Calculated properties

Cr4InTe8 (F-43m), spins up-up-down-down by DFT-HSE06 → calculated E_gap 0.00 eV